Calculated properties

r2SCAN run on monoclinic Li3Mn2Fe3O8 (P2, monoclinic) finished: computed band gap = 0.1 eV
HSE06 run on orthorhombic K2SrCdBi2 (Pmc2_1, orthorhombic) finished: computed band gap = 0.2 eV
r2SCAN+U run on hexagonal Co2Mn3O8 (P6_3mc, hexagonal) finished: computed band gap = 1.3 eV
r2SCAN run on hexagonal V3Tc4B3 (P6_3mc, hexagonal) finished: computed band gap = 0.0 eV